Computed values

When Y2BeO4 [Pnma, orthorhombic] is calculated with DD-RSH-CAM with spin-orbit coupling, the theoretical energy by which the lowest direct gap exceeds the band gap with the DD-RSH-CAM functional is 0.00 eV.

We ran DD-RSH-CAM with spin-orbit coupling on Ba2P2Se6 [P21/c] and found that its theoretical energy by which the lowest direct gap exceeds the band gap with the DD-RSH-CAM functional is 0.05 eV.